Simulation summary

When a surface Hf atom (bonded to 6 O and H, and to C of the adsorbate; 0.8 Å below the adsorbate-free surface's top heavy atom) beside intact adsorbed GaEt3 on bare monoclinic HfO2(-111) (coverage 0.76 per nm²) is calculated with r²SCAN+rVV10, the shortest bond length Hf-O is 2.03 Å, the longest bond length Hf-O is 2.26 Å, the bond length Hf-H is 2.35 Å and the bond length Hf-C (to the adsorbate) is 2.78 Å.